Computed values

1. tetragonal TaSTe (space group I-4m2, tetragonal), neutral Ta self-interstitial (Ta_i), 24 atoms/cell: RPBE density of states N(E) averaged over approximately EF ± 0.4 eV 0.439 states/eV per atom